Simulation summary

- CdPSb (space group I212121): HSE06+D3 net magnetic moment μ 0.00 Bohr magnetons per atom